Simulation summary

compound  symmetry  system  method  result
MnCoSb2  P-3m1  -  DFT (r2SCAN)  shear modulus G 54 GPa; E 135 GPa
SiBAsO6  P212121  (100) surface, against: CdTe  HSE06, as a correction to r²SCAN+rVV10  ionisation energy calculated with HSE06 11.00 eV; EA (HSE06) 4.25 eV
AcZr2N3  No. 164  -  DFT (r2SCAN)  average surface energy γ_avg of the Wulff particle 1.15 J/m^2; fraction of the Wulff shape covered by the predominant {hkl} family 41 %; flatness of the equilibrium crystal habit 1; degree of elongation of the equilibrium particle shape 1; Wulff crystal sphericity 0.88; energy of formation for a particle 5 nanometres in size -1.537 eV per atom
ZrMnP  No. 62  -  DFT (r2SCAN)  theoretical band-gap energy 0.00 eV
Na2TaW5N8  No. 194  -  DFT (r2SCAN)  theoretical band-gap energy 0.00 eV
TlGaF4  I4/mcm  -  DFT (r2SCAN)  volume 14.7 Å³ per atom
TiW2N3  No. 190  -  DFT (r2SCAN)  net magnetization 0.00 μB per atom
IrAuGa  No. 99  -  DFT (r2SCAN)  crystal density 16.68 g cm⁻³; decomposition energy (negative if stable) 139 meV atom⁻¹; atomization energy per atom 4.62 eV per atom; density of states at the Fermi level 0.31 per eV per atom